Computed values

Cs$_5$Ge$_2$TeS$_6$ [P2$_1$/c] by r2SCAN meta-GGA → magnetic moment 0.00 Bohr magnetons per atom
BeV$_3$N$_4$ [P6$_3$mc] by r2SCAN meta-GGA (remark: the magnetic order is undecided) → magnetic moment 0.09 Bohr magnetons per atom
Be37Si5P26 [C222] by SCAN → magnetic moment 0.00 Bohr magnetons per atom
Sr2YbTaO6 [P21/c] by r2SCAN meta-GGA (remark: the magnetic order is undecided) → magnetic moment 0.00 Bohr magnetons per atom
InGeSi [Cmcm] by r2SCAN meta-GGA → magnetic moment 0.00 Bohr magnetons per atom
VCoAl$_2$ [P4/mmm] by r2SCAN meta-GGA → magnetic moment 0.00 Bohr magnetons per atom
CoSnGe [P21] by r2SCAN meta-GGA → magnetic moment 0.02 Bohr magnetons per atom
Cs8CrO5(N3)3F [P1] by r2SCAN+rVV10 → magnetic moment 0.00 Bohr magnetons per atom